r²SCAN+rVV10 gives an α-In2Se3-type monolayer of Al2SeTe2 (Se-Al-Te-Al-Te from the bottom) (the polar form is the one with its fourfold metal below, uniform polarization reversal at fixed lattice, starting with the fourfold metal below and sixfold above, s is the path length over all atoms) (remark: not checked against measurements) a height of the middle anion above the metals' mean at s = 0.37 Å of 0.40 Å, a height of the middle anion above the metals' mean at s = 0.75 Å of 0.37 Å, a height of the middle anion above the metals' mean at s = 1.27 Å of 0.28 Å, a height of the middle anion above the metals' mean at s = 1.63 Å of 0.22 Å, a height of the middle anion above the metals' mean at s = 2.03 Å of 0.13 Å and a height of the middle anion above the metals' mean at s = 2.52 Å of 0.00 Å.